Q: What does rVV10 give for rhombohedral ordered Zr0.25Ti0.75S2 (space group R-3m, rhombohedral)?
A: The C44 is 2.34 GPa and the Poisson's ratio from the Hill-averaged bulk and shear moduli is 0.315.

Task: estimate the PET-MAD-S 1.6 (machine-learned potential) result for InGa2B2Bi5 (space group R3m).
Answer: C44 26.13 GPa, Poisson's ratio from the Hill-averaged bulk and shear moduli 0.268, polycrystalline longitudinal sound velocity 3.218 km s⁻¹, transverse wave speed cT in a polycrystalline solid 1.812 km s⁻¹ and θD^el 196.4 K

Task: estimate the PET-MAD-S 1.6 (machine-learned potential) result for hexagonal CsCaAt3 (space group P63/mmc, hexagonal).
Answer: C44 4.20 GPa, Poisson's ratio from the Hill-averaged bulk and shear moduli 0.229, polycrystalline longitudinal sound velocity 1.833 km s⁻¹, transverse wave speed cT in a polycrystalline solid 1.088 km s⁻¹ and θD^el 97.01 K

Task: estimate the PET-MAD-S 1.6 (machine-learned potential) result for trigonal CdSb2 (space group P-3m1, trigonal).
Answer: C44 21.99 GPa, Poisson's ratio from the Hill-averaged bulk and shear moduli 0.303, polycrystalline longitudinal sound velocity 3.114 km s⁻¹, transverse wave speed cT in a polycrystalline solid 1.657 km s⁻¹ and θD^el 181.4 K

Task: estimate the MACE-MPA-0 (machine-learned potential) result for MgCdZn2Se4 (space group R3m).
Answer: C44 15.67 GPa, Poisson's ratio from the Hill-averaged bulk and shear moduli 0.328, polycrystalline longitudinal sound velocity 3.954 km s⁻¹, transverse wave speed cT in a polycrystalline solid 2.000 km s⁻¹ and θD^el 224.8 K

Q: What does PET-OMat-S (machine-learned potential) give for tetragonal MgY2Li (space group P4mm, tetragonal)?
A: The C44 is 19.54 GPa, the Poisson's ratio from the Hill-averaged bulk and shear moduli is 0.291, the polycrystalline longitudinal sound velocity is 4.034 km s⁻¹, the transverse wave speed cT in a polycrystalline solid is 2.190 km s⁻¹ and the θD^el is 242.9 K.

Task: estimate the PET-OMat-S (machine-learned potential) result for hexagonal Zr3PtNi2Zn3 (space group P-62m, hexagonal).
Answer: C44 66.09 GPa, Poisson's ratio from the Hill-averaged bulk and shear moduli 0.338, polycrystalline longitudinal sound velocity 4.750 km s⁻¹, transverse wave speed cT in a polycrystalline solid 2.352 km s⁻¹ and θD^el 309.5 K

Task: estimate the PET-OMat-S (machine-learned potential) result for tetragonal ZrIn2Ga (space group I4/mmm, tetragonal).
Answer: C44 59.49 GPa, Poisson's ratio from the Hill-averaged bulk and shear moduli 0.227, polycrystalline longitudinal sound velocity 4.558 km s⁻¹, transverse wave speed cT in a polycrystalline solid 2.708 km s⁻¹ and θD^el 323.9 K